DFT results

transition-state theory on r²SCAN+rVV10 gives the reaction N-H* + Ru(EtCp)2 → N-Ru(EtCp)* + EtCpH (Ru(EtCp)2 = bis(ethylcyclopentadienyl)ruthenium) at a full inhibitor layer of benzoic acid (bound by PhCOOH + NH2* → C7H5O2* + NH3; 4.3 per nm²) on amorphous Si3N4 with 4.3 NH2 and 4.3 NH per nm² (1.16 nm² cell, gas at 10 Pa) (remark: not checked against measurements; from a constrained structure, not a true saddle; its edge-sharing tetrahedra may be unusually reactive; one patch of a glass that a learned potential made; the final products' energy is unknown; the slab has a lower form; with estimated vibrations) a log10 of the net rate per site in s⁻¹ at 150 °C, ignoring competing reactions of -110.8, a log10 of the net rate per site in s⁻¹ at 250 °C, ignoring competing reactions of -89.9 and a log10 of the net rate per site in s⁻¹ at 350 °C, ignoring competing reactions of -75.7.
rev-vdW-DF2 gives Hf(NEtMe)4 adsorbed on bare NiSi(010), in the setting Pnma, whose b is the shortest axis (not dissociated, surface concentration 0.44E14 cm-2) (remark: not checked against measurements; the thin slab distorts; the surface is metastable, as it has a lower form) an adsorption energy E_ads (negative = exothermic) of -2.59 eV.
DFT (r2SCAN) predicts that a Ga atom (bonded to 4 O; 3.49 Å from the defect) at interstitial H (charge -1; as H on metal; nearest metals Zn at 1.7 Å, In at 1.9 Å, Zn at 3.0 Å, Ga at 3.3 Å and Ga at 3.5 Å) in amorphous InGaZnO4 of low density (5.53 g/cm³) (remark: not checked against measurements; a learned potential made the glass; usually not the lowest form at this charge; without the cell's charged background, about 0.2 eV higher per unit of positive charge; with the core hole its sign may differ) has a ΔEB(Ga 1s, initial state) with respect to the pristine-film Ga average of -0.42 eV and a Ga 1s binding energy shift in the initial-state approximation, relative to the same atom without the defect of -0.08 eV.
PBEsol on r²SCAN+rVV10 geometries predicts that a vacancy of Pb paired with a vacancy of O at the 180° domain wall on (100) in tetragonal PbTiO3 (biaxially clamped to SrTiO3 along a and b, one defect of charge 0 per 65 Å² of wall, on sites (0, 0, 0) and (-0.5, 0, -0.5) of the nonpolar prototype cell, wall translated as a flat plane) (remark: not checked against measurements) has a ΔE‡ of the domain-wall step through the defect, easier direction of 0.278 eV, an energy barrier for the domain wall to step through the defect in the harder direction of 0.587 eV, an overall activation energy for the domain wall to cross the defect, easier direction of 0.555 eV, a largest overall uphill energy for the domain wall to get past the defect, harder of the two directions of 0.956 eV and a domain-wall propagation barrier in the absence of the defect, at equal wall area of 0.317 eV.
r²SCAN ΔSCF on r²SCAN+rVV10 geometries gives an F atom (bonded to C; one of 2 alike) of intact adsorbed CHF3 on clean (0001) face of Al2O3 in the alpha phase (0.73 nm⁻² coverage) (remark: its lab check passed, but had no case like this) an EB(F 1s) (adsorbate-free surface E_vac = 0, calibrated to one experimental line) of 694.41 eV.
scalar-relativistic Hartree-Fock gives an isolated Pt⁰–Pb⁰ atom pair (spin-polarized (unrestricted), lowest state found) (remark: unlike r2SCAN's) a number of unpaired electrons (nα − nβ) at r = 0.5 Å of 2 and a number of unpaired electrons (nα − nβ) at r = 1.6 Å of 2.
DFT (r2SCAN) predicts that vanadium at an interstitial site in zinc-blende Si0.5Ge0.5 (ordered alloy, lowest-energy configuration for each charge state) (remark: the spin is unsure; not checked against measurements) has a relaxation volume in charge state +1 with the Fermi level at the valence band maximum of 9.2 Å³, a relaxation volume in charge state +1 with the Fermi level at the conduction band minimum of 6.4 Å³, a (dE_f/dε_∥)_min over orientations, (001) biaxial strain, tension positive, q = +1, EF = E_VBM of -63 meV/%, an upper bound over defect orientations of the formation energy change per unit tensile biaxial strain in the (001) plane, charge +1, Fermi level at VBM of -63 meV/%, a dE_f/dε for uniaxial stress ∥ [110] (ε > 0 in tension, q = +1, EF = E_VBM, min. over orientations) of -31 meV/% and a max ∂E_form/∂ε for [110] uniaxial stress, tension positive, maximum taken over orientations, charge state q = +1, εF = VBM of -31 meV/%.
transition-state theory on HSE06-D3(BJ)//r²SCAN+rVV10 with a ωB97M-V cluster correction predicts that the reaction SiH3CH3(g) → SiH3* + CH3* (dissociative adsorption) at the two atoms of one dimer (bare Si and bare Si) on (2×1)-reconstructed Si(001) slab with the remaining surface sites capped by Cl atoms (cell area 2.36 nm²) (remark: r2SCAN+rVV10 missed its lab check on barriers; a higher saddle may lie on the way) has a log10 of the number of barrier crossings per second per free site from the gas at 1 Torr and 400 °C of -2.8, a log10 of the number of barrier crossings per second per free site from the gas at 1 Torr and 600 °C of -1.7, a log10 of the number of barrier crossings per second per free site from the gas at 1 Torr and 800 °C of -1.0, a log10 of the number of barrier crossings per second per free site from the gas at 1 Torr and 1000 °C of -0.5, a log10 surface reaction rate constant (s⁻¹, from the adsorbed state, 400 °C) of 2.3 and a log10 surface reaction rate constant (s⁻¹, from the adsorbed state, 600 °C) of 4.5.